Calculated properties

a dielectric-dependent hybrid + spin-orbit coupling gives a β-(InxGa1−x)2O3 (x = 0.125)/β-(AlxGa1−x)2O3 (x = 0.125) heterostructure on a (−201) β-Al0.25Ga1.75O3 substrate a conduction band lineup (second layer measured from the first layer) of 0.245 eV, a calculated band gap E_g of the first layer of 4.901 eV and a calculated band gap E_g of the second layer of 5.306 eV. a dielectric-dependent hybrid + spin-orbit coupling predicts that a β-(AlxGa1−x)2O3 (x = 0.375)/β-AlGaO3 heterostructure on a (010) β-AlGaO3 substrate has a conduction band lineup (second layer measured from the first layer) of 0.339 eV, a calculated band gap E_g of the first layer of 6.045 eV and a calculated band gap E_g of the second layer of 6.405 eV. HSE06 + spin-orbit coupling gives an In0.0625Al0.1875Ga0.75P/GaP heterostructure on a (110) Al0.8125Ga0.1875P substrate a conduction band lineup (second layer measured from the first layer) of 0.082 eV, a valence band lineup (first layer measured from the second layer) of -0.091 eV, a calculated band gap E_g of the first layer of 2.214 eV and a calculated band gap E_g of the second layer of 2.205 eV. HSE06 + spin-orbit coupling predicts that an AlAs1−xPx (x = 0.5625)/AlxGa1−xAs (x = 0.4375) heterostructure on a (001) GaAs0.8125P0.1875 substrate has a conduction band lineup (second layer measured from the first layer) of 0.505 eV, a valence band lineup (first layer measured from the second layer) of -0.589 eV, a calculated band gap E_g of the first layer of 1.969 eV and a calculated band gap E_g of the second layer of 1.884 eV. HSE06 + spin-orbit coupling predicts that a ZnO/MgxZn1−xO (x = 0.3125) heterostructure on a (10−10) GaN substrate has a conduction band lineup (second layer measured from the first layer) of 0.390 eV, a calculated band gap E_g of the first layer of 2.475 eV and a calculated band gap E_g of the second layer of 3.129 eV. HSE06 + spin-orbit coupling gives a ZnSe/GaAs1−xSbx (x = 0.1875) heterostructure on a (110) GaAs substrate (remark: this method failed a lab check: barrier for electrons) a conduction band lineup (second layer measured from the first layer) of -0.020 eV. HSE06 + spin-orbit coupling predicts that an In0.125Al0.5625Ga0.3125As/AlxGa1−xAs (x = 0.0625) heterostructure on a (001) GaAs substrate has a conduction band lineup (second layer measured from the first layer) of -0.267 eV, a valence band lineup (first layer measured from the second layer) of -0.224 eV, a calculated band gap E_g of the first layer of 1.864 eV and a calculated band gap E_g of the second layer of 1.373 eV. HSE06 + spin-orbit coupling gives GaAs0.0625Sb0.9375/AlSb on InAs(110) a conduction band lineup (second layer measured from the first layer) of 0.441 eV, a valence band lineup (first layer measured from the second layer) of 0.377 eV, a calculated band gap E_g of the first layer of 0.544 eV and a calculated band gap E_g of the second layer of 1.362 eV. HSE06 + spin-orbit coupling predicts that a CdSe1−xTex (x = 0.125)/AlAs1−xSbx (x = 0.9375) heterostructure on a (110) InAs substrate (remark: this method failed a lab check: barrier for electrons) has a conduction band lineup (second layer measured from the first layer) of 1.165 eV. a dielectric-dependent hybrid + spin-orbit coupling gives a β-Ga2O3/β-(InxGa1−x)2O3 (x = 0.125) heterostructure on a (−201) β-Al0.25Ga1.75O3 substrate a conduction band lineup (second layer measured from the first layer) of -0.049 eV, a calculated band gap E_g of the first layer of 5.118 eV and a calculated band gap E_g of the second layer of 4.901 eV. HSE06 + spin-orbit coupling gives a Si1−xGex (x = 0.875)/GaAs heterostructure on a (110) GaAs substrate (remark: this method failed a lab check: barrier for electrons) a conduction band lineup (second layer measured from the first layer) of 0.038 eV. HSE06 + spin-orbit coupling predicts that an AlxGa1−xP (x = 0.3125)/AlP heterostructure on a (110) AlP substrate has a conduction band lineup (second layer measured from the first layer) of -0.408 eV, a valence band lineup (first layer measured from the second layer) of 0.434 eV, a calculated band gap E_g of the first layer of 2.224 eV and a calculated band gap E_g of the second layer of 2.250 eV. HSE06 + spin-orbit coupling gives In0.6875Ga0.3125As0.8125Sb0.1875/InAs0.875Sb0.125 on GaSb(001) a conduction band lineup (second layer measured from the first layer) of -0.068 eV, a valence band lineup (first layer measured from the second layer) of 0.066 eV, a calculated band gap E_g of the first layer of 0.137 eV and a calculated band gap E_g of the second layer of 0.135 eV. HSE06 + spin-orbit coupling gives an AlAs1−xSbx (x = 0.6875)/InAs1−xSbx (x = 0.0625) heterostructure on a (110) InAs substrate a conduction band lineup (second layer measured from the first layer) of -1.273 eV, a valence band lineup (first layer measured from the second layer) of 0.011 eV, a calculated band gap E_g of the first layer of 1.482 eV and a calculated band gap E_g of the second layer of 0.221 eV. a dielectric-dependent hybrid + spin-orbit coupling predicts that a KTaxNb1−xO3 (x = 0.5)/SrxPb1−xTiO3 (x = 0.5) heterostructure on a (001) KTa0.5Nb0.5O3 substrate (remark: this method failed a lab check: barrier for electrons) has a conduction band lineup (second layer measured from the first layer) of 0.278 eV. a dielectric-dependent hybrid + spin-orbit coupling gives Ba0.5Sr0.5Sn0.5Ti0.5O3/YLuO3 on Ba0.5Sr0.5Sn0.5Ti0.5O3(001) (remark: this method failed a lab check: barrier for electrons) a conduction band lineup (second layer measured from the first layer) of 1.868 eV.